Relaxed structures from a DFT study of an O vacancy near the interface of amorphous ZrO2 on amorphous SiO2

They can include metastable forms and reference structures, such as a clean host or a free molecule. Learned potentials proposed many of the starting structures, and made any amorphous part.

A periodic cell (O149Si35Zr40, charge -1, net moment 1 μB), relaxed in r2SCAN:
224
Lattice="11 0 0 0 11 0 0 0 24.5741" pbc="T T T"
O 7.262 3.87 0.133
Zr 8.059 7.443 0.134
Si 8.134 2.484 0.236
Zr 3.343 10.852 0.187
O 0.921 8.716 0.623
O 7.114 1.377 0.921
Zr 4.354 7.635 0.936
O 9.463 2.86 1.123
O 1.572 0.464 1.163
O 6.244 8.09 1.21
O 9.108 8.913 1.267
Zr 10.807 10.401 1.257
Zr 0.048 4.439 1.355
Zr 7.312 10.186 1.439
O 3.989 0.97 1.832
O 8.517 6.39 1.887
O 9.119 0.286 2.018
O 3.335 9.283 2.023
Zr 2.221 2.295 2.108
O 0.381 6.309 2.402
O 3.404 6.742 2.495
O 4.207 3.419 2.551
Zr 5.683 2.001 2.715
O 1.63 4.162 2.809
O 5.879 10.812 2.923
O 7.418 3.073 3.008
O 0.117 9.251 2.998
O 0.278 1.827 3.112
Zr 9.245 1.981 3.19
Zr 1.649 7.86 3.164
Zr 9.343 8.087 3.211
O 7.613 9.099 3.198
O 9.822 4.242 3.272
Zr 7.842 5.089 3.295
Zr 3.752 10.553 3.551
Zr 3.881 5.112 3.677
O 5.905 5.508 3.725
O 2.575 1.135 4.011
O 8.142 0.619 4.393
Zr 0.307 5.261 4.363
O 8.34 6.66 4.53
O 5.301 1.719 4.635
O 10.904 7.326 4.588
O 2.682 8.903 4.601
O 2.168 6.107 4.69
Zr 6.78 9.982 4.836
Zr 1.037 1.916 5.105
O 4.766 10.164 5.239
O 9.914 2.293 5.288
O 9.025 9.134 5.345
O 3.812 3.882 5.369
O 6.131 8.102 5.497
O 1.225 3.873 5.603
O 7.591 4.391 5.552
O 0.217 0.102 5.688
O 4.417 6.281 5.689
Zr 6.473 6.154 5.858
Zr 9.133 0.343 6.141
O 10.143 5.373 6.129
Zr 4.1 8.387 6.186
Zr 9.693 7.444 6.279
Zr 4.399 2.175 6.374
Zr 2.714 5.179 6.627
O 2.368 1.585 6.731
Zr 9.079 3.649 6.659
O 7.235 10.649 6.751
O 7.985 6.773 7.217
O 8.344 1.838 7.276
O 0.411 8.065 7.257
Zr 0.851 10.081 7.252
O 2.784 9.686 7.435
O 4.829 0.534 7.625
O 3.154 7.002 7.59
O 5.861 2.854 7.662
O 9.807 10.29 7.841
O 3.365 3.665 8.006
O 5.074 8.72 7.981
O 0.045 3.046 8.057
O 1.216 5.491 8.092
O 5.787 5.715 8.175
Zr 6.731 0.945 8.299
Zr 1.822 2.212 8.649
O 8.791 4.194 8.627
O 0.921 0.386 8.796
Zr 1.621 7.387 8.892
Zr 7.772 6.004 9.098
Zr 3.979 10.324 9.069
Zr 5.064 3.956 9.331
Zr 10.818 4.607 9.356
O 9.768 6.467 9.43
Zr 4.851 7.335 9.416
O 3.351 1.275 9.662
O 6.036 10.413 9.724
O 8.401 1.053 9.758
O 3.147 8.478 9.78
O 0.39 8.896 9.79
Zr 10.091 10.716 9.833
O 6.888 7.567 9.941
O 3.745 5.747 10.048
O 5.95 2.172 10.162
O 6.828 4.589 10.315
O 1.367 3.497 10.423
O 1.049 6.211 10.616
Zr 7.969 2.868 10.667
O 9.025 9.208 10.813
O 9.826 3.695 11.031
Zr 10.4 7.612 11.095
Zr 7.009 9.33 11.134
O 10.836 0.883 11.219
O 3.978 3.612 11.169
O 5.075 8.279 11.456
O 3.847 10.547 11.455
Zr 4.206 1.635 11.565
Zr 2.58 5.037 11.606
Zr 0.219 2.576 12.065
O 8.957 6.575 12.136
O 7.342 10.853 12.325
Si 4.161 9.263 12.377
O 2.36 1.86 12.522
O 7.918 2.382 12.564
O 0.405 7.782 12.774
O 5.479 1.568 13.07
Si 7.041 1.167 13.202
O 0.983 4.317 13.175
O 3.471 5.87 13.192
O 7.256 8.174 13.182
O 2.934 8.647 13.233
Si 8.396 7.041 13.551
O 5.209 9.718 13.573
O 0.3 1.826 13.945
Si 1.845 1.394 14.015
O 2.018 10.828 14.213
Si 0.082 7.571 14.33
Si 6.151 8.647 14.325
O 9.617 4.146 14.488
O 7.718 5.89 14.46
O 9.481 7.811 14.491
Si 0.22 4.538 14.625
Si 4.307 6.021 14.559
O 5.334 7.294 14.6
Si 2.336 9.318 14.595
O 7.475 0.891 14.738
O 5.07 4.602 14.8
O 0.415 6.112 14.906
O 2.777 2.154 15.079
O 0.99 8.625 15.141
Si 8.41 4.761 15.403
O 7.024 9.364 15.485
O 3.418 9.268 15.799
O 3.453 6.271 15.936
Si 7.642 10.833 15.927
O 0.683 3.807 15.988
O 7.216 3.806 15.984
Si 5.594 3.906 16.173
O 4.926 2.453 16.469
O 9.174 10.871 16.477
Si 3.378 1.986 16.567
O 9.173 5.406 16.677
O 3.095 0.493 17.086
O 0.286 1.375 17.088
O 6.766 0.282 17.201
Si 0.867 2.901 17.306
Si 3.361 9.925 17.278
O 5.059 4.826 17.416
Si 4.19 6.209 17.389
O 2.471 2.892 17.562
O 5.297 7.369 17.627
Si 9.986 0.59 17.692
O 4.741 9.855 18.044
Si 8.914 5.679 18.245
O 2.349 9.069 18.204
O 7.588 6.528 18.378
Si 6.182 10.395 18.4
O 9.146 1.744 18.497
O 3.087 6.478 18.541
O 0.123 3.466 18.634
O 7.045 9.05 18.694
Si 6.442 7.542 18.764
O 10.325 10.467 18.814
O 10.138 6.494 18.885
O 8.662 4.279 19.005
Si 9.682 3.068 19.284
Si 2.589 7.859 19.273
O 6.072 0.315 19.696
O 1.215 7.554 19.993
Si 10.691 7.163 20.244
O 5.926 7.166 20.252
O 3.636 8.339 20.422
Si 9.918 10.158 20.365
O 9.914 8.552 20.594
O 8.441 10.711 20.717
Si 7.067 0.526 20.932
O 9.752 2.866 20.898
O 7.3 2.106 21.051
Si 4.751 7.552 21.306
O 10.971 10.943 21.311
O 10.595 6.078 21.45
Si 8.451 2.882 21.872
O 4.047 6.239 21.923
O 6.308 0.014 22.247
O 7.914 4.367 22.202
O 5.415 8.536 22.427
Si 0.468 0.324 22.807
O 1.05 1.837 22.897
O 5.34 4.213 22.946
O 1.189 7.4 22.926
O 2.758 4.034 22.979
Si 10.882 6.396 23.029
Si 3.982 5.103 23.109
O 1.696 10.202 23.121
Si 6.132 9.759 23.216
O 8.642 2.12 23.299
Si 6.817 4.697 23.36
O 9.625 7.209 23.578
O 3.423 1.493 23.711
O 6.838 6.252 23.682
Si 2.23 2.666 23.788
Si 1.669 8.658 23.784
O 7.546 9.37 23.912
O 10.389 10.952 23.933
O 0.121 5.159 24.053
O 3.268 8.66 24.073
O 4.013 5.928 24.504
O 5.338 10.265 24.554

A periodic cell (O149Si35Zr40, charge +2), relaxed in r2SCAN:
224
Lattice="11 0 0 0 11 0 0 0 24.5741" pbc="T T T"
Si 8.038 2.523 0.143
Zr 8.09 7.346 0.207
Zr 3.265 10.488 0.395
O 1.204 3.501 0.568
O 1.045 8.936 0.621
O 6.992 1.444 0.825
O 1.654 0.592 0.906
Zr 4.403 7.452 0.938
O 9.312 2.929 1.1
O 6.337 7.801 1.19
O 9.152 8.829 1.242
Zr 10.43 4.849 1.286
Zr 7.305 10.189 1.385
Zr 10.846 10.578 1.374
O 3.958 1.013 1.664
O 8.969 0.27 1.884
O 8.691 6.173 1.891
O 3.46 9.318 2.006
Zr 2.182 2.233 2.084
O 0.623 5.973 2.3
O 4.092 3.443 2.501
O 3.403 6.719 2.505
Zr 5.632 2.034 2.626
O 0.146 1.384 2.764
O 5.877 10.845 2.85
O 7.352 3.057 3.039
O 0.162 9.206 2.974
Zr 9.24 1.96 3.124
O 7.557 9.099 3.14
O 9.814 4.217 3.23
Zr 1.667 7.777 3.32
Zr 9.335 8.184 3.282
O 1.479 3.51 3.487
Zr 7.818 5.039 3.477
Zr 3.844 10.603 3.627
O 5.91 5.532 3.733
O 2.478 1.036 3.846
Zr 3.948 5.099 3.772
O 8.207 0.611 4.343
Zr 0.372 5.073 4.446
O 10.925 7.195 4.44
O 5.106 1.637 4.512
O 8.35 6.711 4.549
O 2.756 8.9 4.56
O 2.186 6.052 4.669
Zr 6.823 9.98 4.851
Zr 1.159 2.027 5.087
O 10.037 2.381 5.171
O 9.127 9.137 5.233
O 4.825 10.166 5.275
O 3.841 3.87 5.389
O 6.187 8.113 5.538
O 0.3 0.17 5.646
O 7.648 4.435 5.574
O 4.455 6.284 5.726
O 1.251 3.932 5.919
Zr 6.518 6.191 6.009
Zr 9.227 0.365 6.091
O 10.164 5.387 6.115
Zr 9.748 7.419 6.268
Zr 4.156 8.39 6.264
Zr 4.46 2.176 6.411
O 2.425 1.614 6.674
Zr 9.164 3.635 6.737
Zr 2.766 5.17 6.739
O 7.309 10.664 6.705
O 8.422 1.836 7.212
O 0.467 8.069 7.171
Zr 0.904 10.105 7.207
O 8.07 6.858 7.266
O 2.841 9.723 7.421
O 4.883 0.544 7.628
O 5.944 2.859 7.641
O 3.149 7.041 7.59
O 9.852 10.294 7.762
O 3.439 3.641 8.018
O 5.121 8.713 8.008
O 0.011 3.055 8.096
O 1.258 5.498 8.161
O 5.872 5.745 8.156
Zr 6.786 0.956 8.311
O 8.806 4.241 8.62
O 0.941 0.423 8.731
Zr 1.832 2.237 8.666
Zr 1.63 7.416 8.917
Zr 4.02 10.343 9.103
Zr 7.829 6.054 9.168
Zr 5.126 3.967 9.37
Zr 10.835 4.622 9.413
O 9.822 6.487 9.447
Zr 4.876 7.352 9.491
O 8.435 1.094 9.727
O 3.353 1.275 9.651
O 0.406 8.929 9.726
O 6.071 10.44 9.729
O 3.168 8.498 9.779
Zr 10.116 10.748 9.789
O 3.803 5.736 10.026
O 6.91 7.594 9.98
O 5.986 2.184 10.144
O 6.87 4.614 10.341
O 1.391 3.496 10.412
Zr 7.976 2.869 10.733
O 1.094 6.262 10.662
O 9.046 9.26 10.784
O 9.838 3.694 11.045
Zr 10.431 7.681 11.117
O 10.88 0.9 11.161
O 4.01 3.613 11.154
Zr 7.04 9.365 11.181
O 5.084 8.302 11.464
O 3.861 10.553 11.456
Zr 4.194 1.64 11.593
Zr 2.599 5.038 11.625
Zr 0.238 2.565 12.091
O 8.995 6.631 12.129
O 7.375 10.9 12.335
Si 4.171 9.277 12.403
O 2.368 1.883 12.533
O 7.919 2.409 12.621
O 0.389 7.966 12.781
O 5.477 1.583 13.068
O 1.006 4.334 13.139
Si 7.037 1.185 13.248
O 3.507 5.881 13.159
O 7.264 8.195 13.178
O 2.964 8.645 13.269
Si 8.416 7.073 13.555
O 5.24 9.738 13.573
O 0.317 1.817 13.948
Si 1.87 1.403 14.039
O 2.077 10.841 14.199
Si 0.079 7.666 14.334
Si 6.161 8.654 14.341
O 7.743 5.906 14.438
O 9.647 4.172 14.486
Si 4.317 6.029 14.549
O 9.476 7.863 14.503
Si 0.242 4.601 14.593
O 5.342 7.303 14.602
Si 2.364 9.335 14.628
O 7.427 0.894 14.784
O 5.075 4.61 14.791
O 0.431 6.18 14.808
O 2.799 2.173 15.089
O 1 8.678 15.177
Si 8.427 4.782 15.397
O 7.036 9.354 15.505
O 3.435 9.286 15.841
O 3.41 6.276 15.888
O 7.223 3.849 15.994
O 0.76 3.912 15.952
Si 7.628 10.827 15.964
Si 5.595 3.928 16.176
O 4.948 2.463 16.478
O 9.173 10.896 16.48
Si 3.398 2.001 16.583
O 9.197 5.434 16.669
O 0.283 1.485 16.989
O 3.074 0.513 17.103
O 6.753 0.233 17.252
Si 0.903 2.986 17.26
Si 3.324 9.943 17.32
O 5.014 4.854 17.399
Si 4.105 6.208 17.36
Si 9.992 0.717 17.617
O 2.496 2.935 17.559
O 5.163 7.41 17.632
O 4.669 9.886 18.15
Si 8.857 5.768 18.208
O 2.274 9.072 18.208
O 7.444 6.48 18.258
O 9.113 1.891 18.35
O 2.973 6.455 18.499
Si 6.141 10.371 18.453
O 0.152 3.542 18.593
Si 6.341 7.506 18.737
O 9.97 6.75 18.834
O 6.968 9.005 18.765
O 10.407 10.707 18.825
O 8.726 4.409 19.067
Si 9.701 3.143 19.206
Si 2.498 7.834 19.243
O 6.062 0.302 19.748
O 1.146 7.498 20.029
O 5.836 7.063 20.223
Si 10.563 7.366 20.185
O 3.551 8.299 20.402
Si 9.989 10.396 20.355
O 9.956 8.801 20.586
O 8.514 10.92 20.726
O 9.771 2.786 20.805
Si 7.065 0.579 20.949
O 7.223 2.17 21.088
Si 4.683 7.528 21.256
O 0.06 0.099 21.357
O 10.213 6.38 21.445
Si 8.492 2.862 21.796
O 3.937 6.273 21.975
O 8.097 4.395 22.098
O 6.385 10.994 22.29
O 5.376 8.525 22.354
O 5.477 4.306 22.677
Si 0.578 0.366 22.855
O 0.446 4.577 22.934
Si 10.904 6.11 22.858
O 1.213 1.896 22.968
O 1.023 7.308 23.035
O 2.938 3.943 23.101
Si 4.11 5.077 23.059
O 1.804 10.17 23.079
Si 6.942 4.776 23.157
Si 6.133 9.688 23.168
O 8.668 2.134 23.257
O 7.054 6.347 23.428
Si 1.457 3.425 23.501
Si 1.643 8.601 23.75
O 7.523 9.246 23.917
O 10.51 0.017 23.993
O 3.236 8.423 24.081
O 9.931 6.171 24.19
O 7.239 3.949 24.55
O 4.25 5.769 24.522
O 5.288 10.167 24.503

A periodic cell (O149Si35Zr40), relaxed in r2SCAN:
224
Lattice="11 0 0 0 11 0 0 0 24.5741" pbc="T T T"
Zr 8.034 7.37 0.214
Zr 3.3 10.881 0.159
Si 8.062 2.381 0.296
O 7.151 3.759 0.252
O 0.876 8.743 0.525
O 7.01 1.251 0.933
Zr 1.76 5.287 0.93
Zr 4.325 7.726 0.854
O 1.513 0.497 1.145
O 9.331 2.612 1.232
Zr 10.738 10.364 1.24
O 6.172 8.094 1.279
O 9.079 8.87 1.275
Zr 7.283 10.15 1.478
O 3.919 0.917 1.859
O 8.508 6.435 1.987
O 3.355 9.197 2
O 9.09 0.174 2.097
Zr 2.202 2.15 2.227
O 0.615 6.315 2.223
O 3.27 6.551 2.217
O 4.226 3.375 2.573
O 1.769 4.124 2.652
Zr 5.69 1.966 2.751
O 5.826 10.771 2.946
O 0.146 9.226 2.979
O 7.369 3.024 3.071
O 0.357 1.856 3.2
Zr 9.253 1.989 3.183
Zr 1.641 7.858 3.224
O 7.544 9.076 3.24
Zr 7.879 5.043 3.333
Zr 9.284 8.124 3.272
O 9.702 4.144 3.514
Zr 3.776 10.502 3.593
Zr 3.962 5.088 3.732
O 5.92 5.53 3.74
O 2.581 1.089 4.044
Zr 0.332 5.13 4.17
O 8.132 0.598 4.424
O 10.897 7.193 4.437
O 2.206 6.076 4.596
O 8.312 6.654 4.579
O 2.764 8.856 4.586
O 5.284 1.675 4.665
Zr 6.762 10 4.888
Zr 1.027 1.835 5.227
O 9.105 9.081 5.319
O 4.755 10.175 5.293
O 9.953 2.193 5.359
O 3.833 3.87 5.358
O 1.26 3.834 5.474
O 7.573 4.383 5.597
O 6.132 8.115 5.553
O 4.426 6.268 5.691
O 0.255 0.002 5.79
Zr 6.502 6.158 5.892
O 10.222 5.315 6.063
Zr 9.152 0.302 6.167
Zr 9.742 7.325 6.243
Zr 4.124 8.376 6.244
Zr 4.424 2.175 6.418
Zr 9.106 3.627 6.645
Zr 2.692 5.173 6.605
O 2.408 1.605 6.768
O 7.252 10.618 6.784
O 8.041 6.768 7.229
O 0.431 7.982 7.225
O 8.347 1.824 7.284
Zr 0.8 9.995 7.406
O 2.772 9.691 7.469
O 4.856 0.531 7.645
O 3.14 6.99 7.561
O 5.881 2.862 7.685
O 9.764 10.295 7.907
O 0.069 3.045 8.022
O 3.388 3.69 7.989
O 5.082 8.715 8.024
O 1.237 5.455 8.097
O 5.818 5.744 8.186
Zr 6.753 0.95 8.326
O 8.812 4.204 8.606
Zr 1.83 2.215 8.688
O 0.896 0.421 8.864
Zr 1.66 7.343 8.916
Zr 7.802 6.016 9.113
Zr 3.996 10.32 9.093
Zr 5.073 3.973 9.331
Zr 10.818 4.593 9.355
O 9.799 6.461 9.438
Zr 4.887 7.337 9.474
O 3.373 1.281 9.661
O 0.416 8.893 9.706
O 6.06 10.42 9.748
O 8.415 1.093 9.789
O 3.169 8.463 9.797
Zr 10.064 10.78 9.888
O 3.74 5.76 10.036
O 6.926 7.581 9.968
O 5.96 2.19 10.174
O 6.836 4.615 10.324
O 1.358 3.486 10.428
O 1.063 6.206 10.63
Zr 7.955 2.9 10.705
O 9.057 9.236 10.84
O 9.824 3.71 11.036
Zr 10.423 7.638 11.082
O 3.983 3.625 11.157
Zr 7.034 9.347 11.165
O 10.827 0.886 11.308
O 5.097 8.294 11.477
O 3.853 10.555 11.452
Zr 4.198 1.649 11.576
Zr 2.582 5.037 11.619
Zr 0.207 2.601 12.104
O 8.979 6.616 12.122
O 7.365 10.894 12.327
Si 4.176 9.283 12.39
O 2.361 1.894 12.538
O 7.902 2.429 12.598
O 0.418 7.83 12.761
O 5.469 1.581 13.073
Si 7.035 1.194 13.214
O 1.013 4.338 13.188
O 3.492 5.908 13.159
O 7.278 8.21 13.193
O 2.952 8.676 13.25
Si 8.417 7.069 13.544
O 5.233 9.748 13.571
Si 1.854 1.436 14.039
O 0.307 1.862 13.981
O 2.048 10.871 14.225
Si 0.1 7.611 14.321
Si 6.167 8.677 14.336
O 7.731 5.906 14.429
O 9.637 4.168 14.457
Si 4.316 6.053 14.534
O 9.498 7.836 14.488
Si 0.235 4.573 14.635
O 5.35 7.32 14.591
Si 2.354 9.358 14.606
O 7.455 0.923 14.749
O 5.067 4.629 14.777
O 0.435 6.15 14.888
O 2.769 2.22 15.099
O 1.003 8.664 15.137
Si 8.414 4.767 15.366
O 7.025 9.397 15.504
O 3.437 9.315 15.811
O 3.441 6.306 15.896
Si 7.615 10.878 15.947
O 7.213 3.824 15.952
O 0.668 3.87 16.023
Si 5.594 3.947 16.158
O 4.907 2.513 16.494
O 9.138 10.943 16.51
Si 3.358 2.048 16.592
O 9.179 5.399 16.643
O 3.08 0.547 17.09
O 0.248 1.45 17.119
O 6.713 0.336 17.2
Si 0.84 2.969 17.348
Si 4.183 6.264 17.345
Si 3.352 9.981 17.285
O 5.077 4.9 17.387
O 2.446 2.942 17.597
O 5.262 7.455 17.57
Si 9.949 0.67 17.718
O 4.703 9.911 18.102
Si 8.883 5.729 18.19
O 2.325 9.118 18.187
O 7.554 6.585 18.256
Si 6.155 10.452 18.412
O 9.109 1.812 18.545
O 3.084 6.518 18.505
O 0.088 3.525 18.683
Si 6.427 7.601 18.687
O 7.032 9.108 18.673
O 10.089 6.582 18.81
O 10.298 10.536 18.824
O 8.625 4.365 19.012
Si 2.567 7.893 19.23
Si 9.632 3.149 19.323
O 6.056 0.356 19.719
O 1.184 7.577 19.919
O 5.92 7.197 20.176
Si 10.654 7.225 20.169
O 3.6 8.345 20.413
Si 9.887 10.214 20.362
O 9.884 8.606 20.568
O 8.423 10.774 20.749
O 9.643 2.969 20.947
Si 7.034 0.561 20.965
O 7.207 2.147 21.117
Si 4.752 7.558 21.234
O 10.945 10.996 21.313
O 10.547 6.121 21.364
Si 8.351 2.935 21.938
O 4.085 6.216 21.851
O 7.783 4.399 22.343
O 6.285 10.983 22.268
O 5.416 8.474 22.413
O 2.696 3.976 22.708
O 0.944 7.746 22.674
Si 0.401 0.398 22.807
O 0.954 1.918 22.919
Si 10.873 6.508 22.911
Si 3.872 5.064 22.967
O 5.221 4.186 23.085
O 1.704 10.363 23.125
Si 6.112 9.709 23.209
O 8.561 2.118 23.33
Si 6.699 4.65 23.535
O 9.503 6.977 23.589
Si 2.169 2.742 23.701
Si 1.595 8.787 23.674
O 3.358 1.585 23.792
O 0.577 5.456 23.916
O 10.343 10.959 23.925
O 6.609 6.185 23.973
O 3.188 8.657 23.97
O 7.495 9.301 23.95
O 3.53 5.854 24.389
O 5.235 10.163 24.52

A periodic cell (O149Si35Zr40), relaxed in r2SCAN:
224
Lattice="11 0 0 0 11 0 0 0 24.5741" pbc="T T T"
O 7.264 3.97 0.004
O 5.412 10.181 0.007
Zr 3.406 10.788 0.118
Si 8.065 2.544 0.174
Zr 7.984 7.433 0.179
O 0.907 8.748 0.694
O 7.038 1.463 0.882
Zr 4.338 7.535 0.933
O 1.693 0.413 1.101
O 9.367 2.985 1.076
Zr 10.299 5.06 1.115
O 6.268 7.901 1.214
O 9.071 8.883 1.31
Zr 7.322 10.228 1.429
Zr 10.864 10.516 1.373
O 4.003 0.965 1.806
O 9.027 0.31 1.924
O 8.606 6.2 1.853
O 3.405 9.223 2.001
Zr 2.271 2.199 2.073
O 0.557 6.034 2.256
O 4.167 3.418 2.529
O 3.376 6.662 2.476
Zr 5.679 2.023 2.712
O 0.225 1.511 2.862
O 5.888 10.866 2.906
O 7.394 3.091 3.021
O 0.129 9.247 3.03
Zr 9.287 2.018 3.107
O 9.797 4.252 3.228
Zr 1.656 7.797 3.205
O 7.523 9.131 3.203
Zr 9.309 8.233 3.312
O 1.598 3.607 3.394
Zr 7.823 5.052 3.454
Zr 3.77 10.506 3.498
Zr 3.914 5.087 3.738
O 5.9 5.527 3.767
O 2.576 1.042 3.954
O 8.196 0.648 4.343
Zr 0.362 5.098 4.355
O 10.902 7.203 4.422
O 8.316 6.737 4.548
O 2.172 6.064 4.645
O 2.685 8.854 4.573
O 5.343 1.744 4.653
Zr 6.753 10.064 4.848
Zr 1.156 2.049 5.012
O 10.012 2.397 5.178
O 4.749 10.178 5.215
O 9.152 9.159 5.262
O 3.816 3.882 5.401
O 6.156 8.16 5.54
O 0.28 0.21 5.612
O 7.633 4.45 5.58
O 4.426 6.309 5.71
O 1.219 3.931 5.859
Zr 6.491 6.228 5.941
Zr 9.21 0.396 6.068
O 10.165 5.392 6.081
Zr 9.753 7.413 6.244
Zr 4.116 8.407 6.218
Zr 4.449 2.188 6.399
O 2.394 1.627 6.681
Zr 9.149 3.662 6.688
Zr 2.725 5.187 6.69
O 7.301 10.681 6.72
Zr 0.904 10.138 7.146
O 8.406 1.861 7.213
O 8.059 6.85 7.239
O 0.452 8.102 7.185
O 2.826 9.723 7.411
O 4.875 0.542 7.619
O 3.147 7.039 7.599
O 5.914 2.866 7.68
O 9.871 10.334 7.761
O 3.402 3.681 8.028
O 5.095 8.732 7.993
O 0.026 3.051 8.115
O 1.216 5.526 8.13
O 5.839 5.755 8.156
Zr 6.782 0.961 8.294
Zr 1.832 2.231 8.631
O 8.817 4.246 8.607
O 0.977 0.388 8.733
Zr 1.614 7.434 8.897
Zr 7.805 6.042 9.12
Zr 4.001 10.352 9.077
Zr 5.1 3.971 9.361
Zr 10.835 4.629 9.4
Zr 4.863 7.359 9.445
O 9.795 6.489 9.462
O 8.424 1.084 9.726
O 3.366 1.298 9.651
O 6.063 10.44 9.72
O 3.154 8.508 9.776
O 0.389 8.919 9.778
Zr 10.134 10.725 9.773
O 6.899 7.588 9.959
O 3.791 5.752 10.051
O 5.971 2.186 10.176
O 6.864 4.606 10.317
O 1.393 3.518 10.427
O 1.079 6.255 10.64
Zr 7.975 2.866 10.706
O 9.04 9.25 10.791
O 9.833 3.696 11.043
O 10.878 0.907 11.14
Zr 10.41 7.65 11.121
Zr 7.031 9.357 11.146
O 4.002 3.624 11.177
O 5.082 8.302 11.454
O 3.859 10.562 11.453
Zr 4.214 1.647 11.577
Zr 2.592 5.051 11.612
Zr 0.243 2.571 12.062
O 8.966 6.607 12.146
O 7.35 10.874 12.338
Si 4.165 9.278 12.384
O 2.37 1.866 12.525
O 7.92 2.389 12.597
O 0.403 7.828 12.794
O 5.479 1.577 13.083
Si 7.039 1.173 13.235
O 0.978 4.32 13.167
O 3.472 5.871 13.197
O 7.255 8.188 13.189
O 2.943 8.647 13.235
Si 8.397 7.058 13.567
O 5.212 9.729 13.579
O 0.304 1.806 13.926
Si 1.853 1.385 14.016
O 2.029 10.819 14.201
Si 0.079 7.588 14.349
Si 6.143 8.649 14.334
O 9.612 4.157 14.503
O 7.723 5.905 14.473
O 9.48 7.828 14.51
Si 0.216 4.546 14.62
Si 4.303 6.02 14.569
O 5.326 7.296 14.6
Si 2.343 9.312 14.601
O 7.46 0.883 14.77
O 5.067 4.603 14.81
O 0.414 6.12 14.898
O 2.781 2.14 15.082
O 0.997 8.63 15.161
Si 8.409 4.775 15.423
O 7.011 9.352 15.504
O 3.418 9.261 15.811
O 3.436 6.269 15.937
O 0.695 3.799 15.968
O 7.211 3.825 16.005
Si 7.63 10.816 15.955
Si 5.586 3.905 16.186
O 4.931 2.443 16.47
O 9.168 10.834 16.489
Si 3.384 1.973 16.573
O 9.174 5.417 16.7
O 3.094 0.482 17.096
O 0.287 1.36 17.066
O 6.757 0.255 17.235
Si 0.871 2.889 17.284
Si 3.338 9.911 17.294
O 5.023 4.812 17.428
Si 4.157 6.196 17.397
O 2.471 2.884 17.558
O 5.271 7.35 17.635
Si 9.994 0.573 17.681
O 4.711 9.827 18.072
O 2.302 9.058 18.206
Si 8.894 5.664 18.271
O 7.556 6.493 18.403
Si 6.155 10.365 18.424
O 9.137 1.732 18.456
O 3.046 6.473 18.543
O 0.118 3.458 18.605
O 7.019 9.02 18.719
Si 6.411 7.514 18.774
O 10.35 10.482 18.836
O 8.658 4.253 19.015
O 10.098 6.483 18.952
Si 9.686 3.04 19.251
Si 2.542 7.849 19.278
O 6.031 0.274 19.73
O 1.189 7.517 20.048
O 5.881 7.138 20.259
Si 10.649 7.177 20.293
O 3.598 8.352 20.411
Si 9.915 10.177 20.377
O 9.89 8.572 20.629
O 8.435 10.728 20.702
Si 7.054 0.525 20.93
O 9.78 2.789 20.859
O 7.286 2.106 21.026
Si 4.704 7.559 21.291
O 10.949 10.925 21.368
O 10.468 6.141 21.548
Si 8.476 2.85 21.821
O 3.964 6.272 21.927
O 8.018 4.37 22.099
O 6.351 0.015 22.285
O 5.382 8.553 22.403
O 5.422 4.288 22.748
Si 0.493 0.301 22.846
O 1.111 1.796 22.894
O 2.854 3.96 22.943
Si 4.025 5.074 23.044
O 1.107 7.362 23.03
Si 10.965 6.193 23.088
O 1.704 10.145 23.135
Si 6.885 4.768 23.189
Si 6.165 9.722 23.194
O 8.616 2.114 23.27
O 6.968 6.34 23.452
O 3.497 1.418 23.66
Si 2.302 2.615 23.776
O 0.335 4.852 23.919
Si 1.636 8.63 23.851
O 7.583 9.292 23.876
O 10.449 10.968 24.021
O 3.248 8.573 24.085
O 9.781 6.622 24.151
O 4.124 5.845 24.474
